Calculated properties

Within DFT-PBEsol, Zr<sub>2</sub>CoNiGe<sub>2</sub> (space group Pmc2<sub>1</sub>) (1 + 1 superlattice) is found to have an E<sub>f</sub> of -0.82 eV atom⁻¹.